Computed values

Calculations on aluminum substituting for silicon in B20 TcSi (sublattice concentration 1/16) with PBEsol yield a DOS near EF (about ±0.4 eV) of 0.689 states/eV per atom.